DFT results

compound & symmetry & method & remark & result \\
\hline
orthorhombic ordered In$_{0.5}$Al$_{0.5}$P$_{0.75}$As$_{0.25}$ & Cmm2, orthorhombic & PBE+D3(BJ)-ATM & - & modulus of rigidity (Hill average) 36.45 GPa; polycrystalline Young's modulus (Hill) 93.72 GPa; Poisson's ratio (Voigt–Reuss–Hill average) 0.285; empirically estimated Vickers hardness 5.504 GPa; aggregate compressional wave velocity V$_P$ 5.508 km s⁻¹; isotropic aggregate V$_S$ 3.018 km s⁻¹ \\
tetragonal ordered Hf$_{0.25}$Zr$_{0.75}$SiS & I4mm, tetragonal & GGA-PBE & doubtful & modulus of rigidity (Hill average) 83.18 GPa; polycrystalline Young's modulus (Hill) 204.4 GPa; Poisson's ratio (Voigt–Reuss–Hill average) 0.229; aggregate compressional wave velocity V$_P$ 6.489 km s⁻¹; isotropic aggregate V$_S$ 3.847 km s⁻¹; Debye characteristic temperature from elastic data 492.8 K \\
monoclinic ordered AlTa$_{0.5}$Nb$_{0.5}$O$_4$ & P2, monoclinic & MACE-MPA-0 (machine-learned potential) & - & modulus of rigidity (Hill average) 85.87 GPa; polycrystalline Young's modulus (Hill) 224.3 GPa; maximum phonon frequency at Γ (simulation cell) 796.7 cm^-1 \\
tetragonal Sc$_2$InN$_3$ & I4/mmm, tetragonal & GGA-PBE & - & modulus of rigidity (Hill average) 122.1 GPa; polycrystalline Young's modulus (Hill) 299.8 GPa; elastic stiffness c11 373.1 GPa; elastic stiffness c12 68.41 GPa; elastic stiffness c13 117.1 GPa; elastic stiffness c33 298.2 GPa \\
orthorhombic MgCoF$_4$ & Cmmm, orthorhombic & PET-OMat-S (machine-learned potential) & - & modulus of rigidity (Hill average) 36.57 GPa; polycrystalline Young's modulus (Hill) 97.34 GPa \\
rhombohedral Pb$_3$Cd$_2$S$_3$Te$_2$ & R3m, rhombohedral & PET-OMAD-S (machine-learned potential) & - & modulus of rigidity (Hill average) 20.10 GPa; polycrystalline Young's modulus (Hill) 53.82 GPa; elastic stiffness c11 79.60 GPa; elastic stiffness c12 44.78 GPa; elastic stiffness c13 44.26 GPa; elastic stiffness c33 76.20 GPa \\
La2TaSbO8 & Cm & SevenNet-0 (machine-learned potential) & - & modulus of rigidity (Hill average) 60.14 GPa; polycrystalline Young's modulus (Hill) 155.0 GPa; maximum phonon frequency at Γ (simulation cell) 771.8 cm^-1; Poisson's ratio (Voigt–Reuss–Hill average) 0.289; aggregate compressional wave velocity V$_P$ 5.388 km s⁻¹; isotropic aggregate V$_S$ 2.935 km s⁻¹ \\
zincblende Si$_{0.5}$Ge$_{0.5}$ & F$\bar{4}$3m, cubic & GGA-PBEsol & - & modulus of rigidity (Hill average) 54.82 GPa; polycrystalline Young's modulus (Hill) 132.8 GPa; elastic stiffness c11 131.6 GPa; elastic stiffness c12 49.12 GPa; elastic stiffness c44 66.33 GPa; Poisson's ratio (Voigt–Reuss–Hill average) 0.211 \\